Simulation summary

* (101) surface of α-cristobalite SiO₂ with 4.9 Q³ silanols/nm², band of the C-H stretch of CH3 bonded to N (mixed with the antisymmetric C-H stretch of CH3 bonded to N; the higher in wavenumber of 2 such; one mode per cell) at the reacting site after the step La-O-H* + Hf(NMe2)4 → La-O-Hf(NMe2)3* + HNMe2 (earlier: LaCp3 binds at O-H and loses Cp as CpH, then H2O replaces the grafted group's Cp with OH, releasing CpH (twice)), simulation cell of 1.6 nm²: r2SCAN+rVV10 (remark: other bonds also changed, which the equation doesn't show; the product may have lower forms) average bond length for the stretching mode 1.101 angstrom, bond-projected interatomic force constant in Cartesian coordinates 27.5 eV/Å²